{"compound": "La6UO12", "space_group": "R-3", "method": "HSE06", "calculated energy band gap [eV]": 3.74}
{"compound": "Al2SeO6", "space_group": "P42/mnm, tetragonal", "method": "an optimally tuned hybrid with spin-orbit coupling", "calculated energy band gap [eV]": 4.60}